Calculations on a surface Al atom (bonded to 6 Ni and 2 Al, and to O of the adsorbate; 0.2 Å above the adsorbate-free surface's top heavy atom) beside intact adsorbed Si(OEt)4 on clean (110)-oriented NiAl surface (adsorbed at an areal density of 1.08/nm²) with PBEsol ΔSCF on r²SCAN+rVV10 geometries (remark: its lab check passed, but had no case like this; partly dissociated, with a bond stretched by over 18%) yield a core-level Al 2p3/2 binding-energy shift (relative to the substrate's own line) of 0.44 eV.
Calculations on an Al atom (bonded to 2 H and N, and to O of the surface) of intact adsorbed AlH3(NMe3) on Ru(0001) with a quarter monolayer of atomic oxygen adsorbed at hcp hollows in a (2×2) arrangement (adsorbed at an areal density of 0.99/nm²) with r²SCAN ΔSCF on r²SCAN+rVV10 geometries (remark: not checked against measurements; at best metastable, as a reacted form is lower) yield a core-level Al 2p3/2 binding-energy shift (relative to Al bonded to 3 H and N in gaseous AlH3(NMe3), after adding the adsorbate-free surface's work function) of -0.34 eV, an initial-state part of the Al 2p3/2 shift (relative to Al bonded to 3 H and N in gaseous AlH3(NMe3), after adding the adsorbate-free surface's work function) of 1.97 eV and a final-state (screening) part of the Al 2p3/2 shift (relative to Al bonded to 3 H and N in gaseous AlH3(NMe3), after adding the adsorbate-free surface's work function) of -2.31 eV.
Calculations on a surface Al atom (bonded to 5 O; 0.7 Å below the adsorbate-free surface's top heavy atom) beside reacted AlMe3 (split into CH3Al (on O) and 2 × CH3 (on Al)) on clean (0001)-oriented α-Al₂O₃ surface (adsorbed at an areal density of 0.73/nm²) with PBEsol ΔSCF on r²SCAN+rVV10 geometries (remark: its lab check passed, but had no case like this; other products may be lower) yield a core-level Al 2p3/2 binding-energy shift (relative to the substrate's own line) of 0.03 eV.
With r²SCAN ΔSCF on r²SCAN+rVV10 geometries, we obtain for a surface Al atom (bonded to 6 Ru and 4 Al, and to Cl of the adsorbate; level with the adsorbate-free surface's top heavy atom) beside reacted BCl3 (split into BCl2 (on Ru) and Cl (on Al and Ru)) on clean (110)-oriented RuAl surface (adsorbed at an areal density of 1.00/nm²) (remark: its lab check passed, but had no case like this; other products may be lower) a core-level Al 2p3/2 binding-energy shift (relative to the substrate's own line) of 0.95 eV, an initial-state part of the Al 2p3/2 shift (relative to the substrate's own line) of 1.01 eV and a final-state (screening) part of the Al 2p3/2 shift (relative to the substrate's own line) of -0.06 eV.
With r²SCAN ΔSCF on r²SCAN+rVV10 geometries, we obtain for a surface Al atom (bonded to 3 N, and to F of the adsorbate; 0.1 Å above the adsorbate-free surface's top heavy atom) beside reacted HF (split into F (on Al) and H (on N)) on clean (10-10)-oriented AlN surface (adsorbed at an areal density of 1.08/nm²) (remark: its lab check passed, but had no case like this; other products may be lower) a core-level Al 2p3/2 binding-energy shift (relative to the substrate's own line) of 0.66 eV, an initial-state part of the Al 2p3/2 shift (relative to the substrate's own line) of 0.12 eV and a final-state (screening) part of the Al 2p3/2 shift (relative to the substrate's own line) of 0.54 eV.
Calculations on an Al atom (in C3H7AlO; bonded to O, and to 2 O of the surface) of the adsorbed product of the step O-AlMe(OiPr)* + H → O-Al(OiPr)* + CH4 (earlier: AlMe2(OiPr) monomer binds at O-H and loses Me as CH4) on α-cristobalite SiO₂(101) surface with 4.9 single silanol groups per nm² (adsorbed at an areal density of 0.61/nm²) with PBEsol ΔSCF on r²SCAN+rVV10 geometries (remark: not checked against measurements; the product may have lower forms) yield a core-level Al 2p3/2 binding-energy shift (relative to Al bonded to O and 2 C in gaseous AlMe2(OiPr)) of 0.55 eV.